| Formula | Space group | System | Method | E_surf [J/m^2] |
|---|---|---|---|---|
| AlCu2Ca(10-11) surface | R-3m | - | r²SCAN | 0.98 |
| In2ZnAg2S5(0 1 1) surface | C2221 | - | r2SCAN+rVV10 | 0.57 |
| In2PdLa(1 1 2) surface | Cmcm | - | DFT-LDA | 1.02 |
| Co6Mn5Si(1 2 3) surface | Immm | - | r²SCAN | 2.45 |
| Zr6NiGa2 | P-62m | (21-31) surface | r²SCAN | 1.87 |
| CdSiN2(1 1 0) surface | Pmc21 | - | r²SCAN | 1.39 |
| Ga3Zn2Tb2(1 0 3) surface | Cmcm | - | r²SCAN | 1.34 |
| Ba4Si2Te5Se3(0 1 -1) surface | P1 | - | r2SCAN+rVV10 | 0.32 |